First-principles data

compound; symmetry; case; theory; result
Sc2FePt; P4/mmm; (110) surface, 9.0 Å film; DFT-HSE06; WF 3.57 eV
SrAgSi; P63/mmc, hexagonal; germanium-on-silicon substitution (Ge_Si), sublattice concentration 1/8; DFT-r2SCAN; density of states within about 0.4 eV of the Fermi energy 0.682 states/eV per atom
antiferroelectric lead zirconium oxide; -; tin-on-lead substitution (Sn_Pb) (8-fold site), sublattice concentration 1/8; SevenNet-0+D3(BJ) (machine-learned potential); ΔE_sub -0.05 eV
PtNi2Sn4; R-3m, rhombohedral; neutral tin self-interstitial (Sn_i), 28-atom supercell, referenced to the pure elements; PET-MAD-S 1.6 (machine-learned potential); energy of formation 2.12 eV